Compound; Case; Method; Shortest adsorbate–surface N–Ru distance (N of the adsorbate, Ru of the surface) [angstrom]; z-position of the precursor Ru relative to the top heavy atom of the undisturbed layer [angstrom]; sum of the Bader net atomic charges over the adsorbed molecule [e]
bare Ru(0001); "(ethylcyclopentadienyl)(pyrrolyl)ruthenium adsorbed on a full inhibitor layer of bis(dimethylamino)dimethylsilane (bound by SiMe2(NMe2)2 → SiC6H17N2* + ½ H2; 1.9 per nm²), less one molecule per cell,, 1.57 nm² cell"; r2SCAN+rVV10; 2.17; -0.9; -0.06